Calculated properties

LDA run on ordered ZnS0.2Te0.8 in I-4 finished: formation energy from the elements = -0.51 eV/atom
DD-r2SCANH run on Mg2H2O3 in P-3m1, uniaxial strain ∥ [11-20]: -3% finished: calculated smallest direct gap = 8.127 eV